Simulation summary

Q: What does r2SCAN+rVV10 give for stephanite (Ag5SbS4)?
A: The energy required to separate the solid into free neutral atoms is 3.27 eV/atom.

Task: estimate the r2SCAN result for BaSi2O5 (Pnma).
Answer: energy required to separate the solid into free neutral atoms 6.37 eV/atom

Task: estimate the RPA result for beta-YF3 (structure from r2SCAN relaxation).
Answer: energy required to separate the solid into free neutral atoms 6.02 eV/atom
Measurements on it find a cohesive energy of 6.14 eV per atom (heats of formation).

Q: What does r2SCAN give for Na2CdGe2Se6 (Cc)?
A: The energy required to separate the solid into free neutral atoms is 3.10 eV/atom.

Task: estimate the r2SCAN result for half-Heusler ZrCoSb (F-43m).
Answer: energy required to separate the solid into free neutral atoms 5.06 eV/atom

Q: What does r2SCAN give for monoclinic HfO2 (P2_1/c)?
A: The energy required to separate the solid into free neutral atoms is 7.85 eV/atom.
As measured, HfO2 (P21/c) has a cohesive energy of 7.81 eV per atom (monoclinic, atomization enthalpy at 298 K, thermochemical cycle).

Task: estimate the r2SCAN result for Na2Ga2GeS6 (Fdd2).
Answer: energy required to separate the solid into free neutral atoms 3.63 eV/atom

Task: estimate the r2SCAN result for La3Si2 (P4/mbm).
Answer: energy required to separate the solid into free neutral atoms 4.93 eV/atom

Q: What does diffusion Monte Carlo give for zinc blende ZnS (structure from r2SCAN relaxation)?
A: The energy required to separate the solid into free neutral atoms is 3.08 eV/atom.
Measurements on it find a cohesive energy of 609 kJ/mol (zinc blende).

Task: estimate the RPA result for alpha-SnSe (Pnma) (based on the r²SCAN-rVV10 crystal structure).
Answer: energy required to separate the solid into free neutral atoms 3.33 eV/atom
In experiments on it, the cohesive energy is 619 kJ/mol (heats of formation).

Task: estimate the r2SCAN result for NbCo3 (P6_3mc).
Answer: energy required to separate the solid into free neutral atoms 5.19 eV/atom

Task: estimate the r2SCAN result for alpha-InCl.
Answer: energy required to separate the solid into free neutral atoms 2.83 eV/atom
Experiment gives it a cohesive energy of 2.95 eV per atom.

Q: What does r2SCAN+rVV10 give for α-ThC2?
A: The energy required to separate the solid into free neutral atoms is 7.66 eV/atom.
Measurements on it find a cohesive energy of 7.35 eV per atom (monoclinic, atomization energy from thermochemical data at 298 K).

Task: estimate the r2SCAN result for Cs (Fm-3m).
Answer: energy required to separate the solid into free neutral atoms 0.68 eV/atom
In experiments on Cs (Im-3m), the cohesive energy is 78 kJ/mol (0 K).

Task: estimate the r2SCAN result for Tl2S (R3).
Answer: energy required to separate the solid into free neutral atoms 2.80 eV/atom
As measured, Tl2S (R-3) has a cohesive energy of 2.52 eV per atom (heats of formation).

Task: estimate the r2SCAN result for CoSb3 (Im-3).
Answer: energy required to separate the solid into free neutral atoms 3.21 eV/atom

Q: What does r2SCAN give for Nb5Ge3 (I4/mcm)?
A: The energy required to separate the solid into free neutral atoms is 6.00 eV/atom.

Task: estimate the r2SCAN result for CaI2 (P-3m1).
Answer: energy required to separate the solid into free neutral atoms 3.39 eV/atom
Measurements on it find a cohesive energy of 3.18 eV per atom (heats of formation).

Q: What does r2SCAN+rVV10 give for L21 Fe2VSn?
A: The energy required to separate the solid into free neutral atoms is 4.55 eV/atom.

Task: estimate the r2SCAN result for pyrite FeS2 (Pa-3).
Answer: energy required to separate the solid into free neutral atoms 4.01 eV/atom
As measured, it has a cohesive energy of 1152.1 kJ/mol (298 K).

Task: estimate the r2SCAN result for CsNbB2O6 (Pmn2_1).
Answer: energy required to separate the solid into free neutral atoms 6.34 eV/atom

Q: What does r2SCAN+rVV10 give for Pt5Se4 (P2_1/c)?
A: The energy required to separate the solid into free neutral atoms is 4.96 eV/atom.

Task: estimate the RPA result for alpha-CdSO4 (structure from r2SCAN relaxation).
Answer: energy required to separate the solid into free neutral atoms 3.77 eV/atom

Q: What does r2SCAN give for Bi6Cu3S10I (Pnma)?
A: The energy required to separate the solid into free neutral atoms is 3.20 eV/atom.